Computed values

formula, symmetry, functional, result
BaSrY4O8, No. 26, r2SCAN meta-GGA, hole Fröhlich parameter αh 5.20; binding energy of the hole polaron 352 meV
Cs2NaCu2Cl6, No. 12, r2SCAN meta-GGA, spin-wave exchange stiffness D 79 meV Å²; magnetic exchange stiffness (Aex) 0.10 pJ/m
Ti2MoFe, P4/mmm, r2SCAN + spin-orbit coupling, orbital moment μL of Ti for spins parallel to the c axis -0.017 μB; orbital moment μL of Fe for spins parallel to the c axis 0.050 μB; m_orb(Ti) for M ∥ a -0.016 μB
VPd6Zn, No. 123, r2SCAN meta-GGA, mean spins by Hirshfeld partitioning (V) 1.30 μB